Calculated properties

With r2SCAN+D4, we obtain for tetragonal MgK2ZnH2F4 [I4/mmm] (remark: doubtful: the cell and its end members may not have kept one structure) an energy of mixing from MgK2ZnF6 and MgK2ZnH6 in the Fm-3m structure of -30.05 meV/atom.